Calculated properties

LAK on r²SCAN geometries predicts that an In atom (bonded to 6 O at 2.08 to 2.37 Å) in a-InGaZnO4 (cooling rate 270 K/ps) (quenched sample no. 5, free of defects) (remark: such values missed their lab check, which had only other elements; a learned potential made the glass; the sign means little, as η is near 1) has a ¹¹⁵In quadrupolar coupling constant C_Q of -126 MHz.